We ran HSE on ordered Mo0.25W0.75O3 in Pm, no. 6 (-0.8% biaxial strain in the (001) plane) and found that its (001) out-of-plane strain is 0.850 %.
We ran HSE on chalcopyrite As2SnZn (-1% biaxial strain in the (001) plane) and found that its (001) out-of-plane strain is 0.964 %.